## cubic MoWNb₂ (space group Fm3̄m, cubic)
r²SCAN results
ρ: 11.54 g/cc
energy above the convex hull of competing phases: 16 meV/atom
cohesive energy of the solid: 6.70 eV/atom
DOS at EF: 0.53 per eV per atom

## CaCu3Ti4O12 (space group Im-3)
r2SCAN+U results
ρ: 5.04 g/cc
energy above the convex hull of competing phases: 1 meV/atom

## double perovskite OsNiLa₂O₆
r²SCAN results
ρ: 8.36 g/cc
energy above the convex hull of competing phases: 48 meV/atom
cohesive energy of the solid: 6.22 eV/atom

## tetragonal In₃Ru (space group P4₂/mnm, tetragonal)
r2SCAN+rVV10 results
ρ: 8.33 g/cc
energy above the convex hull of competing phases: -217 meV/atom
cohesive energy of the solid: 3.89 eV/atom

## MgSiO3 post-perovskite (space group Cmcm)
r²SCAN results
ρ: 4.10 g/cc
energy above the convex hull of competing phases: 246 meV/atom
cohesive energy of the solid: 5.80 eV/atom
experiment: MgSiO3 (enstatite, Pbca): density 3190 kg/m³

## orthorhombic ZnBa₃O₄ (space group Pnma, orthorhombic)
r2SCAN+rVV10 results
ρ: 6.44 g/cc
energy above the convex hull of competing phases: 80 meV/atom
cohesive energy of the solid: 4.99 eV/atom

## monoclinic SnTl₄Se₄ (space group P2₁/c, monoclinic)
r2SCAN+rVV10 results
ρ: 7.54 g/cc
energy above the convex hull of competing phases: -24 meV/atom
cohesive energy of the solid: 3.12 eV/atom
experiment: density 7.56 g/cm³ (monoclinic, calculated from X-ray cell, X-ray density)

## tetragonal InZn₂NaTe₄ (space group I4̄2m, tetragonal)
r²SCAN results
ρ: 4.90 g/cc
energy above the convex hull of competing phases: 46 meV/atom
cohesive energy of the solid: 2.55 eV/atom

## hexagonal OsTc₃Y₂ (space group P6₃/mmc, hexagonal)
r²SCAN results
ρ: 10.09 g/cc
energy above the convex hull of competing phases: -22 meV/atom
cohesive energy of the solid: 6.09 eV/atom
DOS at EF: 1.04 per eV per atom

## HfTi4Bi4 (space group I4/m)
r²SCAN results
ρ: 9.14 g/cc
energy above the convex hull of competing phases: 4 meV/atom
cohesive energy of the solid: 4.06 eV/atom
DOS at EF: 0.53 per eV per atom

## DyTaO4 (space group P2/c)
HSE06 results
ρ: 9.22 g/cc
energy above the convex hull of competing phases: -64 meV/atom

## Mg2SnGeP4 (space group I-4)
r²SCAN results
ρ: 3.22 g/cc
energy above the convex hull of competing phases: 7 meV/atom
cohesive energy of the solid: 3.42 eV/atom

## Ba2Au3 (space group Cmcm)
r²SCAN results
ρ: 9.31 g/cc
energy above the convex hull of competing phases: 5 meV/atom
cohesive energy of the solid: 3.67 eV/atom
DOS at EF: 0.53 per eV per atom

## tetragonal TbKTe₄ (space group P4/nbm, tetragonal)
HSE06 results
ρ: 5.71 g/cc
energy above the convex hull of competing phases: -15 meV/atom

## Hf2CSb (space group P63/mmc)
PBEsol results
ρ: 12.04 g/cc
energy above the convex hull of competing phases: 7 meV/atom
DOS at EF: 0.45 per eV per atom

## Pr3Pd2PtAl3 (space group P-62m)
r²SCAN results
ρ: 7.83 g/cc
energy above the convex hull of competing phases: 8 meV/atom
DOS at EF: 0.64 per eV per atom

## triclinic Mo₃Ca₂O₈ (space group P1̄, triclinic)
r2SCAN+U results
ρ: 4.72 g/cc
energy above the convex hull of competing phases: 46 meV/atom

## Y4BiTe3 (space group R-3m)
r2SCAN+D4 results
ρ: 6.65 g/cc
energy above the convex hull of competing phases: 24 meV/atom
DOS at EF: 0.50 per eV per atom

## LiZr2Sb3 (space group P-4m2)
r2SCAN+rVV10 results
ρ: 6.75 g/cc
energy above the convex hull of competing phases: 117 meV/atom
cohesive energy of the solid: 4.30 eV/atom
DOS at EF: 0.33 per eV per atom

## NaTlS3 (space group Cm)
r2SCAN+rVV10 results
ρ: 4.26 g/cc
cohesive energy of the solid: 3.05 eV/atom

## TiCrAs2 (space group P-3m1)
r²SCAN results
ρ: 6.08 g/cc
energy above the convex hull of competing phases: -2 meV/atom
cohesive energy of the solid: 4.21 eV/atom
DOS at EF: 0.36 per eV per atom

## orthorhombic Zn₂MgSe₃ (space group Imm2, orthorhombic)
r2SCAN+rVV10 results
ρ: 4.60 g/cc
energy above the convex hull of competing phases: 20 meV/atom
cohesive energy of the solid: 3.24 eV/atom

## orthorhombic Cu₄Tm₃Ge₄ (space group Immm, orthorhombic)
r²SCAN results
ρ: 9.41 g/cc
energy above the convex hull of competing phases: -35 meV/atom
DOS at EF: 0.19 per eV per atom

## rhombohedral Cd₄HgS₅ (space group R3m, rhombohedral)
r2SCAN+rVV10 results
ρ: 5.35 g/cc
energy above the convex hull of competing phases: 12 meV/atom
cohesive energy of the solid: 2.81 eV/atom
experiment: Cd4HgS5 (phase not stated): density 5.492 g/cm³ (orthorhombic, X-ray density from lattice parameters)

## tetragonal NbTi₂O₆ (space group P4₂/mnm, tetragonal)
r2SCAN+rVV10 results
ρ: 4.84 g/cc
energy above the convex hull of competing phases: 6 meV/atom
cohesive energy of the solid: 6.94 eV/atom
DOS at EF: 0.34 per eV per atom

## tetragonal NbCrO₄ (space group I4₁md, tetragonal)
r2SCAN+U results
ρ: 5.30 g/cc
energy above the convex hull of competing phases: 8 meV/atom

## tetragonal In₄Ag₂Sc (space group P4/mmm, tetragonal)
r²SCAN results
ρ: 7.73 g/cc
energy above the convex hull of competing phases: 20 meV/atom
cohesive energy of the solid: 3.00 eV/atom
DOS at EF: 0.34 per eV per atom

## hexagonal SnFe₃
r2SCAN+rVV10 results
ρ: 8.51 g/cc
energy above the convex hull of competing phases: 50 meV/atom
cohesive energy of the solid: 4.50 eV/atom
DOS at EF: 0.58 per eV per atom

## Cu2VO3(AsO4) (space group Cm)
r2SCAN+U results
ρ: 4.44 g/cc
energy above the convex hull of competing phases: 9 meV/atom

## tetragonal AlTl₂F₅ (space group P4/mmm, tetragonal)
r2SCAN+rVV10 results
ρ: 6.23 g/cc
energy above the convex hull of competing phases: 25 meV/atom
cohesive energy of the solid: 4.52 eV/atom

## monoclinic RuGd₂LiO₆ (space group P2₁/c, monoclinic)
r²SCAN results
ρ: 7.47 g/cc
energy above the convex hull of competing phases: -22 meV/atom
cohesive energy of the solid: 5.96 eV/atom

## hexagonal AlInSeS₂ (space group P6₁, hexagonal)
r2SCAN+rVV10 results
ρ: 3.91 g/cc
energy above the convex hull of competing phases: 21 meV/atom
cohesive energy of the solid: 4.01 eV/atom